First-principles data

We ran r²SCAN+rVV10 on Ti3Cu3Sb4 [Cmcm] and found that its volume is 18.5 A^3/atom.